Computed values

Crystal	Case	Method	Remark	Result
bare W(100)	one impact of a neutral 25 eV He atom, incident along the normal, on a line that passes 0.81 Å from W at the top and 1.67 Å from W 1.5 Å below the top, slab at 0 K, depths below the host's highest atom, negative above it	r2SCAN molecular dynamics	one trajectory, not a mean	kinetic energy of the slab (at 48 fs) 5.96 eV; kinetic energy of the slab (at 91.5 fs) 3.92 eV; kinetic energy of the slab (at 175.5 fs) 2.50 eV
clean Mo(110) surface	one impact of a neutral 15 eV Ar atom, normal impact, in-plane distance from the aim point 0.87 Å for outermost-layer Mo and 0.84 Å for Mo at depth 2.1 Å, sample at 0 K, depths referenced to the topmost host atom, negative outward	r2SCAN molecular dynamics	one trajectory, not a mean	kinetic energy of the slab (at 166.5 fs) 3.37 eV; kinetic energy of the slab (at 292.5 fs) 2.66 eV
F-Si(100)(2×1) with one Si-F bond on each dimer atom	one impact of a neutral 15 eV Ar atom, incident along the normal, aimed at a point 0.1 Å from the highest Si atom, on a line that passes 0.59 Å from F 1.5 Å above the top and 0.10 Å from Si at the top, slab at 0 K, depths below the host's highest atom, negative above it	r2SCAN molecular dynamics	one trajectory, not a mean	kinetic energy of the slab (at 59.1 fs) 8.58 eV; kinetic energy of the slab (at 99.9 fs) 7.42 eV; kinetic energy of the slab (at 142.4 fs) 3.82 eV; kinetic energy of the slab (at 184.4 fs) 4.52 eV; kinetic energy of the slab (at 253.4 fs) 4.81 eV; kinetic energy of the slab (at 286.4 fs) 5.06 eV
pristine (-111) facet of m-HfO2	one impact of a neutral 35 eV Ar atom, incident along the normal, aimed at a point 0.1 Å from the highest Hf atom, on a line that passes 1.69 Å from O at the top and 0.10 Å from Hf 0.9 Å below the top, slab at 0 K, depths below the host's highest atom, negative above it	r2SCAN molecular dynamics	one trajectory, not a mean	kinetic energy of the slab (at 32.7 fs) 16.43 eV; kinetic energy of the slab (at 40.7 fs) 16.27 eV; kinetic energy of the slab (at 48.3 fs) 14.04 eV; kinetic energy of the slab (at 55.8 fs) 12.76 eV; kinetic energy of the slab (at 98.2 fs) 6.70 eV; kinetic energy of the slab (at 181.8 fs) 6.51 eV
monolayer of MoS2	one impact of a neutral 15 eV Ar atom, incident along the normal, aimed at a point 0.1 Å from the middle of the widest gap between the top atoms, on a line that passes 1.73 Å from S at the top and 1.87 Å from S at the top, slab at 0 K, depths below the host's highest atom, negative above it	r2SCAN molecular dynamics	one trajectory, not a mean	kinetic energy of the slab (at 1.3 fs) 0.00 eV; kinetic energy of the slab (at 8.9 fs) 0.00 eV; kinetic energy of the slab (at 16.7 fs) 0.02 eV; kinetic energy of the slab (at 25 fs) 0.29 eV; kinetic energy of the slab (at 33.2 fs) 1.57 eV; kinetic energy of the slab (at 39 fs) 2.69 eV
(0001) surface of graphite	one impact of a neutral 42 eV Ar atom, normally incident on a substrate at 0 K, aimed 0.1 Å off the center of the widest hollow among the outermost atoms, along a line 1.32 and 1.36 Å from two top-layer carbon atoms, depths from the outermost substrate atom, negative on the vacuum side	r2SCAN molecular dynamics	the total energy wasn't well conserved; one trajectory, not a mean	kinetic energy of the slab (at 57.5 fs) 23.25 eV; kinetic energy of the slab (at 73.4 fs) 16.28 eV; kinetic energy of the slab (at 88.4 fs) 14.88 eV; kinetic energy of the slab (at 101.1 fs) 9.40 eV; kinetic energy of the slab (at 141.9 fs) 21.68 eV; kinetic energy of the slab (at 348.2 fs) 10.36 eV
clean Pt(111) surface	one impact of a neutral 4 eV Xe atom, polar angle of incidence 45°, impact parameters of 1.61 Å and 1.20 Å with respect to two first-layer Pt atoms, surface temperature 0 K, depth counted downward from the top host atom	r2SCAN molecular dynamics	one trajectory, not a mean	kinetic energy of the slab (at 502.8 fs) 0.45 eV
initially bare Cu(111), after adding 9.1 Cl per nm²	one impact of a neutral 50 eV Ar atom, incident along the normal, aimed at a point 0.1 Å from the middle of the widest gap between the top atoms, on a line that passes 0.09 Å from Cu 0.5 Å below the top and 1.39 Å from Cu 2.5 Å below the top, slab at 0 K, depths below the host's highest atom, negative above it	r2SCAN molecular dynamics	the pseudopotentials make the closest collision's repulsion too high; one trajectory, not a mean	kinetic energy of the slab (at 0.8 fs) 0.00 eV; kinetic energy of the slab (at 5 fs) 0.00 eV; kinetic energy of the slab (at 9.2 fs) 0.00 eV; kinetic energy of the slab (at 13.4 fs) 0.00 eV; kinetic energy of the slab (at 17.8 fs) 0.60 eV; kinetic energy of the slab (at 20.9 fs) 12.93 eV
amorphous Si3N4 bearing fluorine and NH in a rearranged geometry	one impact of a neutral 25 eV Ar atom, incident along the normal, aimed at a point 0.1 Å from the middle of the widest gap between the top atoms, on a line that passes 0.24 Å from H 1.7 Å below the top and 0.37 Å from N 2.5 Å below the top, slab at 0 K, depths below the host's highest atom, negative above it	r2SCAN molecular dynamics	the total energy wasn't well conserved; one trajectory, not a mean; a learned potential made the glass	kinetic energy of the slab (at 1.2 fs) 0.00 eV; kinetic energy of the slab (at 7.1 fs) 0.00 eV; kinetic energy of the slab (at 13 fs) 0.06 eV; kinetic energy of the slab (at 19.7 fs) 2.29 eV; kinetic energy of the slab (at 24.3 fs) 5.97 eV; kinetic energy of the slab (at 27.8 fs) 10.01 eV
clean Ru(0001) surface	one impact of a neutral 25 eV H atom, launched straight down at a 0 K slab, toward a spot 0.1 Å from the highest Ru atom, on a line 0.10 Å from a top Ru and 1.48 Å from another Ru 2.0 Å below the top, depths counted down from the highest host atom, negative values lying above it	r2SCAN molecular dynamics	the pseudopotentials make the closest collision's repulsion too high; one trajectory, not a mean; leaves out the loss to the electrons, which may be larger	kinetic energy of the slab (at 5.3 fs) 0.96 eV; kinetic energy of the slab (at 6.2 fs) 0.94 eV; kinetic energy of the slab (at 46.3 fs) 0.32 eV